When amorphous B-C-N (21 at.% C and 18 at.% N, balance B, density 2.033 g/cm³) is calculated with r²SCAN+rVV10 (remark: a learned potential made the glass; this method failed its lab check; its conductivities tend to be low), the κAF at room temperature is 1.44 W m-1 K-1 and the thermal diffusivity coefficient at room temperature is 0.719 mm²/s.